Simulation summary

compound, space group, system, functional, result
HfCuSiAs, P4/nmm, -, rMS-RPBEl, density of states within about 0.2 eV of the Fermi level 0.174 states/eV per atom
Fe4IrAl5, P4/mmm, "(110) surface, 4.1 Å film", HSE06 hybrid DFT, density of states within about 0.2 eV of the Fermi level 0.211 states/eV per atom; largest spin moment on one atom 3.083 μB
hexagonal ScTi2Zn6(10-10), "P6/mmm, No. 191", 19.1 Å thick layer, DFT (PBEsol), density of states within about 0.2 eV of the Fermi level 0.958 states/eV per atom
hexagonal MoRu4Co(11-20), "P-6m2, No. 187", 8.1 Å thick layer, DFT (PBEsol), density of states within about 0.2 eV of the Fermi level 1.290 states/eV per atom; spin polarisation near the Fermi level -6.80 %; largest spin moment on one atom 1.668 μB